Simulation summary

| crystal | case | theory | result |
|---|---|---|---|
| substitutional P on Ni sites at the (011) twin boundary of MnP-type NiSi | site of lowest segregation energy, one solute atom per 0.66 nm² | DFT (r2SCAN) | shortest P-Si distance from the solute 2.26 Å; shortest P-Ni distance from the solute 2.37 Å; Bader charge of the P solute -1.47 e; Voronoi volume of the P solute 12.5 Å³ |
| P_Ti substitutional defect at the (113) twin boundary in C54-type TiSi2 | most stable site, one solute atom per 0.72 nm², with a the shortest axis and c the longest | DFT (r2SCAN) | shortest P-Si distance from the solute 2.44 Å; shortest P-Ti distance from the solute 2.56 Å; Bader charge of the P solute -1.03 e; Voronoi volume of the P solute 15.6 Å³ |